First-principles data

crystal & case & method & remark & result \\
\hline
the reaction CH2C(O)CHCHCHCH* → CH2C(O)CHCCHCH* + H* on Rh(111) & - & harmonic transition-state theory on optB88-vdW//rev-vdW-DF2 & the same calculation in rev-vdW-DF2 missed its lab check on barriers & log10 of the forward rate constant in s⁻¹ (200 °C) 8.3; log10 of the forward rate constant in s⁻¹ (300 °C) 9.2; log10 of the forward rate constant in s⁻¹ (400 °C) 9.8; log10 of the backward rate constant in s⁻¹ (300 °C, per site at unit coverages) 8.2 \\
the reaction BN(CH3)2* → N(CH3)2* + B* on W(110) & - & harmonic transition-state theory on RPBE//rev-vdW-DF2 & - & log10 of the forward rate constant in s⁻¹ (200 °C) -0.3; log10 of the forward rate constant in s⁻¹ (300 °C) 2.0; log10 of the forward rate constant in s⁻¹ (400 °C) 3.6; log10 of the backward rate constant in s⁻¹ (300 °C, per site at unit coverages) 7.0 \\
elementary step CH$_3$NHCH* → CH$_3$NHC* + H* at the Al/Co-terminated (110) surface of CoAl & - & harmonic transition-state theory on rev-vdW-DF2 & this method missed its lab check on barriers; the saddle is mainly another motion than the bond's breaking & log10 of the forward rate constant in s⁻¹ (200 °C) 10.2; log10 of the forward rate constant in s⁻¹ (300 °C) 10.8; log10 of the forward rate constant in s⁻¹ (400 °C) 11.2; log10 of the backward rate constant in s⁻¹ (300 °C, per site at unit coverages) -0.4 \\
the reaction CHCHCHC* → CCHCHC* + H* on Ru(0001) & - & harmonic transition-state theory on r2SCAN+rVV10//rev-vdW-DF2 & the same calculation in rev-vdW-DF2 missed its lab check on barriers & log10 of the forward rate constant in s⁻¹ (200 °C) 10.8; log10 of the forward rate constant in s⁻¹ (300 °C) 11.2; log10 of the forward rate constant in s⁻¹ (400 °C) 11.5; log10 of the backward rate constant in s⁻¹ (300 °C, per site at unit coverages) 8.0 \\
elementary step MoCl$_4$* → MoCl$_3$* + Cl* on O-covered Mo(110) with 10.7 preadsorbed O atoms per nm² & 1.12 nm² cell & harmonic transition-state theory on rev-vdW-DF2 & this method missed its lab check on clean surfaces' barriers; it may split as it lands; a ligand has nearly left the adsorbed molecule; the layer has a lower arrangement that the search missed; may be too fast, as any rise to the separated fragments isn't counted & log10 of the forward rate constant in s⁻¹ (200 °C) 12.0; log10 of the forward rate constant in s⁻¹ (300 °C) 12.1; log10 of the forward rate constant in s⁻¹ (400 °C) 12.1 \\
reaction Ir(hfac)* + H* → Ir* + Hhfac* on Ir(211) & Hhfac: hexafluoroacetylacetone (enol), hfac: hexafluoroacetylacetonate & harmonic transition-state theory on rev-vdW-DF2 & this method missed its lab check on barriers; the saddle is only one stage's, and another may be higher; DFT didn't follow the whole path & log10 of the forward rate constant in s⁻¹ (200 °C, per site at unit coverages) -6.0; log10 of the forward rate constant in s⁻¹ (300 °C, per site at unit coverages) -2.6; log10 of the forward rate constant in s⁻¹ (400 °C, per site at unit coverages) -0.2; log10 of the backward rate constant in s⁻¹ (300 °C, per site at unit coverages) 2.1 \\
SiH$_2$Cl$_2$* → SiHCl$_2$* + H* step on the Ni-terminated δ-Ni$_2$Si(100) slab (axes b < a < c) & - & harmonic transition-state theory on RPBE//rev-vdW-DF2 & it probably has a faster way to split & log10 of the forward rate constant in s⁻¹ (200 °C) 12.3; log10 of the forward rate constant in s⁻¹ (300 °C) 12.4; log10 of the forward rate constant in s⁻¹ (400 °C) 12.5; log10 of the backward rate constant in s⁻¹ (300 °C, per site at unit coverages) 11.8; log10 of the reaction probability per collision from the gas (300 °C) 0.0 \\
bond scission of adsorbed SiI$_2$OCH$_3$ that gives CH$_3$O* and SiI$_2$* on the Si-terminated (10$\bar{1}$2) surface of NbSi$_2$ & - & harmonic transition-state theory on rev-vdW-DF2 & this method missed its lab check on barriers & log10 of the forward rate constant in s⁻¹ (200 °C) 9.6; log10 of the forward rate constant in s⁻¹ (300 °C) 10.2; log10 of the forward rate constant in s⁻¹ (400 °C) 10.6 \\
elementary step Ti(NH)Br* → Ti(NH)* + Br* at the N/Ti-terminated (100) surface of TiN & - & harmonic transition-state theory on optB88-vdW//rev-vdW-DF2 & the same calculation in rev-vdW-DF2 missed its lab check on barriers & log10 of the forward rate constant in s⁻¹ (200 °C) -0.9; log10 of the forward rate constant in s⁻¹ (300 °C) 1.5; log10 of the forward rate constant in s⁻¹ (400 °C) 3.2; log10 of the backward rate constant in s⁻¹ (300 °C, per site at unit coverages) 12.8 \\
CH$_3$CH* dissociation to CH$_3$C* + H* on Si-terminated PtSi(011) (cell axes ordered b < a < c) & - & harmonic transition-state theory on RPBE//rev-vdW-DF2 & - & log10 of the forward rate constant in s⁻¹ (200 °C) -2.1; log10 of the forward rate constant in s⁻¹ (300 °C) 0.6; log10 of the forward rate constant in s⁻¹ (400 °C) 2.5 \\
the reaction Al(CH3)3* → Al(CH3)2* + CH3* on Al-terminated RuAl(100) precovered with 6.5 CH3 per nm² & 1.07 nm² cell & harmonic transition-state theory on r2SCAN+rVV10//rev-vdW-DF2 & the same calculation in rev-vdW-DF2 missed its lab check on clean surfaces' barriers; the layer rearranges into a higher form than its reference, and a lower one may exist; only an estimate, as no saddle converged; may be too fast, as any rise to the separated fragments isn't counted & log10 of the forward rate constant in s⁻¹ (200 °C) -3.9; log10 of the forward rate constant in s⁻¹ (300 °C) -1.4; log10 of the forward rate constant in s⁻¹ (400 °C) 0.3; log10 of the reaction probability per collision from the gas (300 °C, if the layer doesn't block it) -14.1 \\
reaction Cu(hfac)2* → Cu(hfac)* + hfac* on Al-terminated θ-CuAl2(001) precovered with 0.5 hfac per nm² & 1.83 nm² cell, hfac: hexafluoroacetylacetonate & harmonic transition-state theory on rev-vdW-DF2 & this method missed its lab check on clean surfaces' barriers; an adsorbed state may be short-lived; it may split as it lands; the surface itself rearranges; no saddle was found on the path; may be too fast, as any rise to the separated fragments isn't counted & log10 of the forward rate constant in s⁻¹ (200 °C) 13.0; log10 of the forward rate constant in s⁻¹ (300 °C) 13.1; log10 of the forward rate constant in s⁻¹ (400 °C) 13.1 \\
*SiH$_2$Br → *SiH$_2$ + *Br on t-MoSi$_2$(112) (tetragonal phase, Si-terminated) & - & harmonic transition-state theory on RPBE//rev-vdW-DF2 & - & log10 of the forward rate constant in s⁻¹ (200 °C) 6.7; log10 of the forward rate constant in s⁻¹ (300 °C) 7.7; log10 of the forward rate constant in s⁻¹ (400 °C) 8.4; log10 of the backward rate constant in s⁻¹ (300 °C, per site at unit coverages) 4.4 \\
N(CH$_3$)$_2$ transfer from Al(N(CH$_3$)$_2$)3Cl* to the Al/Ni-terminated NiAl(110) surface to give Al(N(CH$_3$)$_2$)2Cl* and N(CH$_3$)$_2$* & - & harmonic transition-state theory on r2SCAN+rVV10//rev-vdW-DF2 & the same calculation in rev-vdW-DF2 missed its lab check on barriers & log10 of the forward rate constant in s⁻¹ (200 °C) 11.5; log10 of the forward rate constant in s⁻¹ (300 °C) 11.7; log10 of the forward rate constant in s⁻¹ (400 °C) 11.9; log10 of the backward rate constant in s⁻¹ (300 °C, per site at unit coverages) 5.4 \\
reaction tmm* → CH2CCH2* + CH2* on Cu(111) & tmm: trimethylenemethane & harmonic transition-state theory on rev-vdW-DF2 & this method missed its lab check on barriers; the saddle has no imaginary mode on a rigid slab & log10 of the forward rate constant in s⁻¹ (200 °C) -7.5; log10 of the forward rate constant in s⁻¹ (300 °C) -3.9; log10 of the forward rate constant in s⁻¹ (400 °C) -1.4; log10 of the backward rate constant in s⁻¹ (300 °C, per site at unit coverages) 10.4 \\
elementary step SiH$_3$I* → SiH$_2$I* + H* at the Ni/Si-terminated (111) surface of NiSi & - & harmonic transition-state theory on rev-vdW-DF2 & this method missed its lab check on barriers; DFT didn't follow the whole path & log10 of the forward rate constant in s⁻¹ (200 °C) 10.3; log10 of the forward rate constant in s⁻¹ (300 °C) 10.5; log10 of the forward rate constant in s⁻¹ (400 °C) 10.7; log10 of the backward rate constant in s⁻¹ (300 °C, per site at unit coverages) 0.4; log10 of the reaction probability per collision from the gas (300 °C) -0.8 \\
the reaction Al(CH3CH(CH2)CH3)F2* → Al(CH3CH(CH2)CH3)F* + F* on Al/Rh-terminated RhAl(110) & - & harmonic transition-state theory on RPBE//rev-vdW-DF2 & - & log10 of the forward rate constant in s⁻¹ (200 °C) 7.1; log10 of the forward rate constant in s⁻¹ (300 °C) 8.2; log10 of the forward rate constant in s⁻¹ (400 °C) 9.0; log10 of the backward rate constant in s⁻¹ (300 °C, per site at unit coverages) 11.6; log10 of the reaction probability per collision from the gas (300 °C) -1.9 \\
splitting of chemisorbed CH$_3$CCH into adsorbed CH$_2$CCH and a hydrogen adatom on Si-terminated NiSi$_2$(111) & - & harmonic transition-state theory on r2SCAN+rVV10//rev-vdW-DF2 & the same calculation in rev-vdW-DF2 missed its lab check on barriers & log10 of the forward rate constant in s⁻¹ (200 °C) 2.6; log10 of the forward rate constant in s⁻¹ (300 °C) 4.3; log10 of the forward rate constant in s⁻¹ (400 °C) 5.6; log10 of the backward rate constant in s⁻¹ (300 °C, per site at unit coverages) 6.5; log10 of the reaction probability per collision from the gas (300 °C) 0.0 \\
transfer of one H atom from adsorbed cyclo[C(CH$_2$CH$_3$)(SiH$_2$)CHCHCHCH] to the surface, giving cyclo[C(CH$_2$CH$_3$)(SiH)CHCHCHCH]*, on the silicon-terminated (111) facet of CoSi$_2$ & - & harmonic transition-state theory on RPBE//rev-vdW-DF2 & - & log10 of the forward rate constant in s⁻¹ (200 °C) 13.0; log10 of the forward rate constant in s⁻¹ (300 °C) 13.1; log10 of the forward rate constant in s⁻¹ (400 °C) 13.1; log10 of the backward rate constant in s⁻¹ (300 °C, per site at unit coverages) 5.8 \\
splitting of chemisorbed CH$_3$CHCH into adsorbed CH$_3$CCH and a hydrogen adatom on Si-terminated Mo$_3$Si(110) & - & harmonic transition-state theory on RPBE//rev-vdW-DF2 & - & log10 of the forward rate constant in s⁻¹ (200 °C) 5.2; log10 of the forward rate constant in s⁻¹ (300 °C) 6.6; log10 of the forward rate constant in s⁻¹ (400 °C) 7.5; log10 of the backward rate constant in s⁻¹ (300 °C, per site at unit coverages) 9.6 \\
RuSi(110) surface process RuCl₂(CO)₃* + SiCl₃* → RuCl(CO)₃* + SiCl₄* (CsCl-type crystal, terminated by Ru and Si atoms) & - & harmonic transition-state theory on RPBE//rev-vdW-DF2 & only an estimate, as no saddle converged; further bonds break past the saddle & log10 of the forward rate constant in s⁻¹ (200 °C, per site at unit coverages) 6.4; log10 of the forward rate constant in s⁻¹ (300 °C, per site at unit coverages) 7.6; log10 of the forward rate constant in s⁻¹ (400 °C, per site at unit coverages) 8.4; log10 of the backward rate constant in s⁻¹ (300 °C, per site at unit coverages) 10.5 \\
HCHO(ads) → CH$_2$(ads) + O(ads) on the Ni(111) surface & - & harmonic transition-state theory on rev-vdW-DF2 & this method missed its lab check on barriers & log10 of the forward rate constant in s⁻¹ (200 °C) 5.0; log10 of the forward rate constant in s⁻¹ (300 °C) 6.4; log10 of the forward rate constant in s⁻¹ (400 °C) 7.4; log10 of the backward rate constant in s⁻¹ (300 °C, per site at unit coverages) 1.1; log10 of the reaction probability per collision from the gas (300 °C) -2.4 \\
dissociation of SiI$_2$N(C(CH$_3$)(NCH$_3$))(CH$_3$)* into Me-amd* and SiI$_2$* on the Si-terminated (011) surface of MnP-type RhSi (axes b < a < c) & Me-amd: N,N'-dimethylacetamidinate & harmonic transition-state theory on optB88-vdW//rev-vdW-DF2 & the same calculation in rev-vdW-DF2 missed its lab check on barriers & log10 of the forward rate constant in s⁻¹ (200 °C) 6.6; log10 of the forward rate constant in s⁻¹ (300 °C) 7.6; log10 of the forward rate constant in s⁻¹ (400 °C) 8.3; log10 of the backward rate constant in s⁻¹ (300 °C, per site at unit coverages) 4.6 \\